Simulation summary

ditungsten carbide [P3̄1m], H trapped at a vacancy of W; RPBE on rescaled r²SCAN geometries (remark: not checked against measurements); log10 of the vacancies per host atom needed to trap half of the H (100 °C): -8.3; log10 of the vacancies per host atom needed to trap half of the H (400 °C): -4.5; log10 of the vacancies per host atom needed to trap half of the H (800 °C): -2.7
AlTi₂C [P6₃/mmc], H trapped at a vacancy of C; PBEsol on rescaled r²SCAN geometries (remark: not checked against measurements); log10 of the vacancies per host atom needed to trap half of the H (100 °C): -7.1; log10 of the vacancies per host atom needed to trap half of the H (400 °C): -4.0; log10 of the vacancies per host atom needed to trap half of the H (800 °C): -2.6
TiB2 [P6/mmm], H trapped at a vacancy of Ti; r²SCAN+rVV10 on rescaled r²SCAN geometries (remark: not checked against measurements); log10 of the vacancies per host atom needed to trap half of the H (100 °C): -17.5; log10 of the vacancies per host atom needed to trap half of the H (400 °C): -10.2; log10 of the vacancies per host atom needed to trap half of the H (800 °C): -6.8
titanium disilicide [Fddd], H trapped at a vacancy of Si; PBEsol on rescaled r²SCAN geometries (remark: not checked against measurements); log10 of the vacancies per host atom needed to trap half of the H (100 °C): -10.6; log10 of the vacancies per host atom needed to trap half of the H (400 °C): -6.0; log10 of the vacancies per host atom needed to trap half of the H (800 °C): -3.8
trimolybdenum silicide [Pm3̄n], H trapped at a vacancy of Mo; RPBE on rescaled r²SCAN geometries (remark: not checked against measurements); log10 of the vacancies per host atom needed to trap half of the H (100 °C): -14.6; log10 of the vacancies per host atom needed to trap half of the H (400 °C): -8.2; log10 of the vacancies per host atom needed to trap half of the H (800 °C): -5.2
dititanium nitride [P4₂/mnm], H trapped at a vacancy of Ti; RPBE on rescaled r²SCAN geometries (remark: not checked against measurements); log10 of the vacancies per host atom needed to trap half of the H (100 °C): -5.3; log10 of the vacancies per host atom needed to trap half of the H (400 °C): -3.2; log10 of the vacancies per host atom needed to trap half of the H (800 °C): -2.3
trinickel aluminide [Pm3̄m], H trapped at a vacancy of Ni; PBEsol on rescaled r²SCAN geometries (remark: not checked against measurements; run without spin, though r2SCAN would give the crystal moments); log10 of the vacancies per host atom needed to trap half of the H (100 °C): -4.2; log10 of the vacancies per host atom needed to trap half of the H (400 °C): -2.7; log10 of the vacancies per host atom needed to trap half of the H (800 °C): -2.1
MoC [P-6m2], H trapped at a vacancy of Mo; r²SCAN+rVV10 on rescaled r²SCAN geometries (remark: not checked against measurements); log10 of the vacancies per host atom needed to trap half of the H (100 °C): -14.0; log10 of the vacancies per host atom needed to trap half of the H (400 °C): -8.2; log10 of the vacancies per host atom needed to trap half of the H (800 °C): -5.5
VC [Fm-3m], H trapped at a vacancy of C; PBEsol on rescaled r²SCAN geometries (remark: not checked against measurements; run without spin, though r2SCAN would give the crystal moments); log10 of the vacancies per host atom needed to trap half of the H (100 °C): -25.7; log10 of the vacancies per host atom needed to trap half of the H (400 °C): -14.2; log10 of the vacancies per host atom needed to trap half of the H (800 °C): -8.9
titanium carbide [Fm3̄m], H trapped at a vacancy of C; r2SCAN meta-GGA (remark: not checked against measurements); log10 of the vacancies per host atom needed to trap half of the H (100 °C): -27.7; log10 of the vacancies per host atom needed to trap half of the H (400 °C): -15.3; log10 of the vacancies per host atom needed to trap half of the H (800 °C): -9.6
WC [P-6m2], H trapped at a vacancy of C; r²SCAN+rVV10 on rescaled r²SCAN geometries (remark: not checked against measurements); log10 of the vacancies per host atom needed to trap half of the H (100 °C): -6.3; log10 of the vacancies per host atom needed to trap half of the H (400 °C): -3.8; log10 of the vacancies per host atom needed to trap half of the H (800 °C): -2.8
AlTa₂C [P6₃/mmc], H trapped at a vacancy of Al; RPBE on rescaled r²SCAN geometries (remark: not checked against measurements); log10 of the vacancies per host atom needed to trap half of the H (100 °C): -15.9; log10 of the vacancies per host atom needed to trap half of the H (400 °C): -8.9; log10 of the vacancies per host atom needed to trap half of the H (800 °C): -5.7
titanium aluminide [P4/mmm], H trapped at a vacancy of Ti; PBEsol on rescaled r²SCAN geometries (remark: not checked against measurements; run without spin, though r2SCAN would give the crystal moments); log10 of the vacancies per host atom needed to trap half of the H (100 °C): -3.6; log10 of the vacancies per host atom needed to trap half of the H (400 °C): -2.4; log10 of the vacancies per host atom needed to trap half of the H (800 °C): -1.8
zirconium nitride [Fm3̄m], H trapped at a vacancy of Zr; r²SCAN+rVV10 on rescaled r²SCAN geometries (remark: not checked against measurements); log10 of the vacancies per host atom needed to trap half of the H (100 °C): -9.3; log10 of the vacancies per host atom needed to trap half of the H (400 °C): -5.6; log10 of the vacancies per host atom needed to trap half of the H (800 °C): -3.9
dinickel silicide [Pnma], H trapped at a vacancy of Ni, lowest in energy of the symmetry-distinct Ni sites; r²SCAN+rVV10 on rescaled r²SCAN geometries (remark: not checked against measurements; includes the vacancy's move to another kind of site); log10 of the vacancies per host atom needed to trap half of the H (100 °C): -5.3; log10 of the vacancies per host atom needed to trap half of the H (400 °C): -3.2; log10 of the vacancies per host atom needed to trap half of the H (800 °C): -2.2
tantalum hemicarbide [P3̄m1], H trapped at a vacancy of C; r²SCAN+rVV10 on rescaled r²SCAN geometries (remark: not checked against measurements); log10 of the vacancies per host atom needed to trap half of the H (100 °C): -8.2; log10 of the vacancies per host atom needed to trap half of the H (400 °C): -4.7; log10 of the vacancies per host atom needed to trap half of the H (800 °C): -3.2
titanium monosilicide [Pnma], H trapped at a vacancy of Ti; RPBE on rescaled r²SCAN geometries (remark: not checked against measurements); log10 of the vacancies per host atom needed to trap half of the H (100 °C): -4.0; log10 of the vacancies per host atom needed to trap half of the H (400 °C): -2.4; log10 of the vacancies per host atom needed to trap half of the H (800 °C): -1.7
tungsten mononitride [Pm3̄m], H trapped at a vacancy of W; RPBE on rescaled r²SCAN geometries (remark: not checked against measurements); log10 of the vacancies per host atom needed to trap half of the H (100 °C): -9.5; log10 of the vacancies per host atom needed to trap half of the H (400 °C): -5.9; log10 of the vacancies per host atom needed to trap half of the H (800 °C): -4.2
MoN [Pnma], H trapped at a vacancy of Mo; PBEsol on rescaled r²SCAN geometries (remark: not checked against measurements); log10 of the vacancies per host atom needed to trap half of the H (100 °C): -20.1; log10 of the vacancies per host atom needed to trap half of the H (400 °C): -11.4; log10 of the vacancies per host atom needed to trap half of the H (800 °C): -7.3
cobalt [P6₃/mmc], H trapped at a vacancy, ferromagnetic phase; r²SCAN on rescaled RPBE geometries (remark: not checked against measurements; this functional tends to overestimate metals' moments); log10 of the vacancies per host atom needed to trap half of the H (100 °C): -3.9; log10 of the vacancies per host atom needed to trap half of the H (400 °C): -2.6; log10 of the vacancies per host atom needed to trap half of the H (800 °C): -2.0
Zr [P63/mmc], H trapped at a vacancy; RPBE on rescaled r²SCAN geometries (remark: not checked against measurements); log10 of the vacancies per host atom needed to trap half of the H (100 °C): -4.2; log10 of the vacancies per host atom needed to trap half of the H (400 °C): -2.5; log10 of the vacancies per host atom needed to trap half of the H (800 °C): -1.7
palladium silicide [P6̄2m], H trapped at a vacancy of Si, lowest in energy of the symmetry-distinct Si sites; RPBE on rescaled r²SCAN geometries (remark: not checked against measurements); log10 of the vacancies per host atom needed to trap half of the H (100 °C): -9.2; log10 of the vacancies per host atom needed to trap half of the H (400 °C): -5.3; log10 of the vacancies per host atom needed to trap half of the H (800 °C): -3.4
molybdenum phosphide [P6̄m2], H trapped at a vacancy of P; PBEsol on rescaled r²SCAN geometries (remark: not checked against measurements); log10 of the vacancies per host atom needed to trap half of the H (100 °C): -13.3; log10 of the vacancies per host atom needed to trap half of the H (400 °C): -7.8; log10 of the vacancies per host atom needed to trap half of the H (800 °C): -5.3